Within r²SCAN on HSE06 geometries, a Rh-for-Al substitution (Rh_Al) in alpha-Al2O3 [R-3c] (charge +2, spin 1, about C1 symmetry, nucleus: O with 4 Al at 1.85 to 2.02 Å, 3.48 Å from the atom with the most spin, mean of 2 alike) is found to have a ¹⁷O quadrupole coupling constant of 1.91 MHz and a net unpaired spin inside the atomic Voronoi polyhedron of 0.026 electrons.
Within r²SCAN on HSE06 geometries, the Ta-N pair (Ta_Hf–N_O) in monoclinic HfO2 [P21/c] (charge +1, spin 1/2, on the O site with 3 Hf at a mean 2.08 Å, about C1 symmetry, nucleus: O with 1 Ta at 2.17 Å and 3 Hf at 2.18 to 2.29 Å, 2.85 Å from the atom with the most spin) (remark: this charge is never the stable one) is found to have a ¹⁷O quadrupole coupling constant of -1.64 MHz and a net unpaired spin inside the atomic Voronoi polyhedron of 0.023 electrons.
A Ti-for-Zr substitution (Ti_Zr) in m-O2Zr (charge -1, spin 1/2, about C1 symmetry, nucleus: O with 2 Zr at 2.01 to 2.12 Å and 1 Ti at 2.05 Å, 2.05 Å from the atom with the most spin) was studied in r²SCAN on HSE06 geometries, where its ¹⁷O quadrupole coupling constant equals 0.69 MHz and its net unpaired spin inside the atomic Voronoi polyhedron equals 0.016 electrons.